DFT results

- tetragonal magnesium orthosilicate (space group I4₁/amd), Ga_Si center, 1 of 4 replaced: PBEsol net spin moment of the cell 0.999 μB, largest spin moment on one atom 0.130 μB
- trigonal ZrTiS₂Se₂ (space group P3m1), Seᵢ× center, biaxial ε_∥ = -3% on (0001), 24 atoms/cell: PBE+D3(BJ) (remark: doubtful: the moment doesn't fit the electron count, so bands are partly filled on this k-mesh) net spin moment of the cell 0.796 μB, largest spin moment on one atom 0.130 μB
- MgZnO2 (space group R-3m), neutral Mg vacancy, under -1.5% of biaxial strain in the (0001) plane ({111} on the underlying cubic axes), 28-atom cell: PBEsol (remark: doubtful: the moment doesn't fit the electron count, so bands are partly filled on this k-mesh) net spin moment of the cell 1.736 μB, largest spin moment on one atom 0.148 μB
- In2SeS (space group P-6m2), Hg substituting for In (next to 1 In and 3 Se), 6.25% Hg: PBE+D3(BJ) (remark: doubtful) net spin moment of the cell 0.160 μB, largest spin moment on one atom 0.008 μB
- hexagonal sodium bismuthide (space group P6₃/mmc), V_Na× center (11-fold site), calculated in a cell of 24 atoms: r2SCAN (remark: doubtful: the moment doesn't fit the electron count, so bands are partly filled on this k-mesh) net spin moment of the cell 0.511 μB, largest spin moment on one atom 0.043 μB
- monoclinic Mg₂Hg₃STe₄ (space group Cm), V_Mg× center (next to 4 Te), calculated in a cell of 30 atoms: LDA net spin moment of the cell 0.001 μB, largest spin moment on one atom 0.000 μB
- BaAg2TiS4 (space group I222), neutral Ti-on-Ag antisite, 32-atom cell: LDA (remark: doubtful: the moment doesn't fit the electron count, so bands are partly filled on this k-mesh) net spin moment of the cell 2.838 μB, largest spin moment on one atom 0.898 μB
- monoclinic GeSi₃O₈ (space group C2), Fᵢ× center, calculated in a cell of 24 atoms: r2SCAN net spin moment of the cell 1 μB, largest spin moment on one atom 0.601 μB
- monoclinic disodium hydrogen phosphate (space group P2₁), N_O center (site 4 of 4), 1 of 16 replaced: PBEsol net spin moment of the cell 1 μB, largest spin moment on one atom 0.464 μB
- orthorhombic zinc orthovanadate (space group Cmce), Al_Zn center (site 1 of 2), 1 of 6 replaced: PBE net spin moment of the cell 1 μB, largest spin moment on one atom 0.260 μB
- LiGe2N3 (space group Cmc21), Al substituting for Ge, 1 in 12: PBEsol net spin moment of the cell 0.998 μB, largest spin moment on one atom 0.366 μB
- monoclinic yttrium oxide, P_O center (site 5 of 5), 1 of 18 replaced: PBE net spin moment of the cell 1 μB, largest spin moment on one atom 0.424 μB
- GeSiO4 (space group I-4), Sb substituting for Si, 1 in 5: rSCAN net spin moment of the cell 1 μB, largest spin moment on one atom 0.189 μB
- monoclinic CdSnSi₂O₇ (space group C2), In_Si center, 1 of 6 replaced: LDA net spin moment of the cell 0.999 μB, largest spin moment on one atom 0.172 μB
- trigonal Ga₂SeS (space group P3m1), As_Se center (site 1 of 2), 1 of 8 replaced: PBE+D3(BJ) (remark: doubtful: the moment doesn't fit the electron count, so bands are partly filled on this k-mesh) net spin moment of the cell 0.555 μB, largest spin moment on one atom 0.044 μB
- trigonal In₃GaSe₃S (space group P3m1), As_S center, 1 in every 4, with -3% equibiaxial strain parallel to (0001) in the ordered crystal's frame: LDA (remark: doubtful: the moment doesn't fit the electron count, so bands are partly filled on this k-mesh) net spin moment of the cell 0.553 μB, largest spin moment on one atom 0.099 μB
- rhombohedral KBe₂BO₃F₂ (space group R32), H_O center, 1 of 12 replaced: PBEsol net spin moment of the cell 1 μB, largest spin moment on one atom 0.062 μB
- rhombohedral Y₂Sc₅N₇ (space group R3̄m), V_Sc× center (site 3 of 3), calculated in a cell of 42 atoms: PBE (remark: doubtful: the moment doesn't fit the electron count, so bands are partly filled on this k-mesh) net spin moment of the cell 1.811 μB, largest spin moment on one atom 0.243 μB
- monoclinic zirconia (space group P2₁/c), N_O center (4-fold site), 1 of 16 replaced: PBEsol net spin moment of the cell 1 μB, largest spin moment on one atom 0.618 μB
- trigonal Hf₃ZrS₈ (space group P3̄m1), Ta_Hf center (site 1 of 2), 1 of 9 replaced: PBE (remark: doubtful: the moment doesn't fit the electron count, so bands are partly filled on this k-mesh) net spin moment of the cell 0.592 μB, largest spin moment on one atom 0.365 μB
- rhombohedral lanthanum yttrium oxide (space group R32), Ba_Y center, 1 of 6 replaced: vdW-DF-C09 net spin moment of the cell 0.919 μB, largest spin moment on one atom 0.120 μB
- antifluorite lithium selenide, Cl_Se center, 1 of 16 replaced: PBE (remark: doubtful) net spin moment of the cell 0.185 μB, largest spin moment on one atom 0.002 μB
- trigonal MgZn₅O₆ (space group P3m1), N_O center (site 3 of 6), with 16.7% nitrogen: r2SCAN+D3(BJ) net spin moment of the cell 0.989 μB, largest spin moment on one atom 0.653 μB
- monoclinic H₁₂CrN₄Cl₂I (space group C2/m), S_Cl center, 1 of 4 replaced: PBEsol net spin moment of the cell 4.995 μB, largest spin moment on one atom 2.840 μB
- rhombohedral MgNiO₂ (space group R3̄m), Hᵢ× center, calculated in a cell of 28 atoms: r2SCAN net spin moment of the cell 13 μB, largest spin moment on one atom 1.643 μB
- cotunnite-type calcium hydride, Sc_Ca center, 1 of 8 replaced: PBEsol (remark: doubtful) net spin moment of the cell 0.144 μB, largest spin moment on one atom 0.047 μB
- cubic MgZn₃Te₄ (space group P4̄3m), V_Mg× center, calculated in a cell of 32 atoms: HSEsol (remark: doubtful) net spin moment of the cell 2 μB
- trigonal Sn₂Ge₃Si₃ (space group P3m1), In_Sn center (next to 1 Ge and 3 Si), with 25% indium: r2SCAN (remark: doubtful) net spin moment of the cell 0.265 μB, largest spin moment on one atom 0.043 μB
- orthorhombic tantalum pentoxide (space group Pbam), Taᵢ× center, calculated in a cell of 28 atoms: PBEsol net spin moment of the cell 0.921 μB, largest spin moment on one atom 0.237 μB
- ferroelectric LiTaO3 (space group R3c), neutral Li vacancy, 40-atom cell: r2SCAN net spin moment of the cell 1 μB, largest spin moment on one atom 0.124 μB
- orthorhombic SnGe₂SiO₈ (space group Cmm2), V_Ge× center (site 1 of 2), calculated in a cell of 24 atoms: LDA (remark: doubtful: the moment doesn't fit the electron count, so bands are partly filled on this k-mesh) net spin moment of the cell 3.477 μB, largest spin moment on one atom 0.415 μB
- NaH (space group I4/mmm), Sr substituting for Na, under +1% of biaxial strain in the (001) plane, 1 in 16: PBE (remark: doubtful) net spin moment of the cell 0.333 μB, largest spin moment on one atom 0.029 μB